SCAN run on rhombohedral Mg5SSeTe3 (space group R3m) (remark: doubtful: it includes the strain energy of another functional's geometry) finished: formation energy per atom = -1.17 eV/atom
LDA run on monoclinic Sc2Zr2Se3S3 (space group Pm) (remark: doubtful: it includes the strain energy of another functional's geometry) finished: formation energy per atom = -1.69 eV/atom